transition-state theory on optB88-vdW//r2SCAN+rVV10 run on amorphous SiO2 with 4.1 OH per nm², reaction triazole → C2H2N3* + H* (by N-H scission, opening one of the surface's Si-O bonds; triazole = 1,2,4-triazole), 1.45 nm² cell, gas at 10 Pa (remark: r2SCAN+rVV10 missed its lab check on sticking probabilities; one patch of a glass that a learned potential made; the slab has a lower form; with estimated vibrations) finished: log10 k_fwd (k_fwd in s⁻¹, adsorbed reactant) at 250 °C = -3.6
ωB97M-V//r2SCAN+rVV10 run on amorphous Al2O3 with 7.2 OH per 100 Å² of surface, reaction O-[C4H12NSi]* + Ru(EtCp)2 → O-Ru(EtCp)* + [C4H12NSi]EtCp (Ru(EtCp)2 = bis(ethylcyclopentadienyl)ruthenium) at a full inhibitor layer of bis(dimethylamino)dimethylsilane (bound by SiMe2(NMe2)2 + H* → SiC4H12N* + C2H7N; 1.8 per nm²), 1.11 nm² supercell (remark: not checked against measurements; from a constrained structure, not a true saddle; one patch of a glass that a learned potential made; the slab has a lower form) finished: saddle-point energy relative to the isolated reactants = 5.47 eV, barrier height measured from the adsorbed state = 6.28 eV
optB88-vdW//rev-vdW-DF2 run on (CH3)3CN adsorbed on Mo(321), surface cell area 1.11 nm² (remark: not checked against measurements; a forced packing, past saturation) finished: coverage-dependent average formation energy per adsorbate, θ = 5.4 nm⁻², relative to CH4, NH3 and H2 in the gas phase = 2.14 eV
HSE06 on r2SCAN geometries run on low-density amorphous InGaZnO4 (4.75 g/cm³), Zn atom (bonded to 3 O and 1 H; to 4 O without the defect; 1.76 Å from the defect) at an O vacancy holding two H (charge 0; as two H on metals; the missing O was bonded to 1 In, 1 Ga and 1 Zn; nearest metals Ga at 2.0 Å, Zn at 2.2 Å, In at 2.2 Å, Ga at 3.0 Å and Zn at 3.7 Å) (remark: such values missed their lab check; a learned potential made the glass; the sign means little, as η is near 1) finished: QCC C_Q for Zn-67 = 19.7 MHz
harmonic transition-state theory on rev-vdW-DF2 run on conversion of adsorbed CHCHCHCHC and adsorbed oxygen into adsorbed CHCCHCHC and adsorbed OH on Ru(10-11) (remark: this method missed its lab check on barriers) finished: log10 of the forward rate constant in site⁻¹ s⁻¹ at 200 °C and unit coverages = -3.2, log10 of the forward rate constant in site⁻¹ s⁻¹ at 300 °C and unit coverages = -0.3, log10 of the forward rate constant in site⁻¹ s⁻¹ at 400 °C and unit coverages = 1.8, log10 of the site-normalized backward rate constant in s⁻¹ at unit coverages, 300 °C = 3.5
PBE0-D3(BJ) run on gaseous AsH2(NHtBu) finished: molecular dipole = 1.12 D, ε_HOMO = -6.76 eV, computed E_gap (HOMO-LUMO) = 6.42 eV, zero point energy = 405.3 kJ mol⁻¹, S°(298 K) = 381 J/(mol K), calculated harmonic wavenumber of the strongest IR absorption band = 2109 cm⁻¹
rev-vdW-DF2//r2SCAN+rVV10 run on a-Si3N4 slab terminated by NH2 (4.3 nm⁻²) and NH (4.3 nm⁻²), (3-aminopropyl)triethoxysilane adsorbed, 1.16 nm² supercell (remark: not checked against measurements; crowded by its periodic images; one patch of a glass that a learned potential made; the slab has a lower form) finished: ΔE_ads for the molecularly adsorbed state (negative = stable) = -1.25 eV
r2SCAN+rVV10 run on a free-standing (001) film of 12 cation layers cut from polar orthorhombic (Pca21) HfO2, polar axis c, with 1 × (OH⁻ added on the positive face and H⁺ added on the negative face) per 26 Å² cell (remark: not checked against measurements) finished: ⟨q_Bader⟩ of cations in cation layer 1 (numbered from the surface that P points to) = 2.62 e, ⟨q_Bader⟩ of cations in cation layer 2 (numbered from the surface that P points to) = 2.66 e, ⟨q_Bader⟩ of cations in cation layer 3 (numbered from the surface that P points to) = 2.66 e, ⟨q_Bader⟩ of cations in cation layer 4 (numbered from the surface that P points to) = 2.66 e, ⟨q_Bader⟩ of cations in cation layer 5 (numbered from the surface that P points to) = 2.66 e, ⟨q_Bader⟩ of cations in cation layer 6 (numbered from the surface that P points to) = 2.66 e
HSE06 run on 4H-SiC in P63mc, Rh interstitial defect, lowest-energy configuration for each charge state (remark: the spin is unsure; not checked against measurements) finished: (+1/0) donor level above the valence band = 1.29 eV, rate of change with pressure of E_T − E_V for the (+1/0) level = 20 meV/GPa, rate of change with pressure of E_C − E_T for the (+1/0) level = -18 meV/GPa
LAK on r2SCAN geometries run on amorphous In-Zn oxide (In:Zn = 1:1), In atom (bonded to 6 O at 2.11 to 2.28 Å), defect-free, quenched sample 3 (remark: such values missed their lab check, which had only other elements; a learned potential made the glass) finished: ¹¹⁵In quadrupolar coupling constant C_Q = 152 MHz
rev-vdW-DF2 run on CH3CH2CH adsorbed on the Ir(111) surface (remark: this method missed its lab check) finished: energy of formation from CH4(g) and H2(g) = 1.60 eV
r2SCAN+rVV10 on rescaled r2SCAN geometries run on Cu in Fm-3m, H diffusing interstitially (remark: the same calculation in r2SCAN missed its lab check on activation energies) finished: migration energy for three-dimensional diffusion excluding zero-point energy = 0.39 eV, migration energy E_m for three-dimensional diffusion including r2SCAN ZPE = 0.43 eV